DFT results

r²SCAN+D3(BJ)-ATM predicts that Al$_{2}$Au$_{2}$VNb (C2/m, No. 12) has a net spin moment of 0.31 μB per atom.